DFT results

Task: estimate the DFT (PBE) result for CrB-type CaSi (space group Cmcm) (remark: doubtful).
Answer: average Fermi velocity 3.479 10⁵ m/s